formula & space group & case & method & r2SCAN electron-phonon resistivity at room temperature, SOC-corrected where applicable [uOhm cm] & ρ$_{ph}$(300 K) along the best-conducting direction (r2SCAN, SOC-corrected where applicable) [uOhm cm] & ratio of worst-direction to best-direction resistivity in r2SCAN, after any SOC correction & conduction-electron mean free path at room temperature calculated with r2SCAN plus any correction for spin-orbit interaction [nm] & electron Drude lifetime τ$_{D}$ at room temperature from r2SCAN, with spin–orbit correction if any [fs] & ρ(300 K) for 8 nm × 8 nm wire (r2SCAN, SOC-corrected where applicable) [uOhm cm] \\
\hline
Zr5Sn3O & P63/mcm & spin-orbit: if heavy & the Boltzmann equation for a metal (on r²SCAN's electron-phonon coupling, with PBEsol's spin-orbit correction) & 75.66 & 37.44 & 4.13 & 3.8 & 8.4 & 44.0 \\